## NaBO2 (Cc, no. 9)
GW (G0W0 from r2SCAN) results
theoretical VBM–CBM gap: 7.3 eV

## Sn5GeSi3C (Cm), -4.5% biaxial strain in the (001) plane, other dimensions held
PET-OMat-S (machine-learned potential) results
minimum optical phonon frequency ω_min at the Γ point (imaginary modes negative): 34.77 cm^-1

## lithium niobate-type ZnGeO3
WC results
formation enthalpy: -1.6 eV atom⁻¹

## Ba2PdH4 (I4/mmm, no. 139)
vdW-DF-cx results
bulk modulus K: 34 GPa

## HfSi2 (P6_222, no. 180), cell parameters taken from VSi2
DFT (r2SCAN) results
nearest-neighbor distance averaged over all atoms: 2.467 Å
⟨d_NN⟩ (Hf site, 10-fold coordination): 2.568 Å

## CuC2N3 (Cmcm, no. 63), under biaxial strain of +1% in the (001) plane
r2SCAN+D3(BJ) results
volume per atom: 13 A^3/atom

## Al5C3N (P63mc), -2% biaxial strain in the (0001) plane
PET-MAD-S 1.6+D3(BJ) (machine-learned potential) results
strain energy E_s: 12.32 meV/atom
⟨σ_∥⟩ (tension positive): -9.126 GPa

## In4NPAs2 (P3m1, no. 156), (10-10)-plane biaxial strain: +3%, cell clamped out of plane
hybrid DFT (HSE06) results
strain energy E_s: 20.66 meV/atom
⟨σ_∥⟩ (tension positive): 4.230 GPa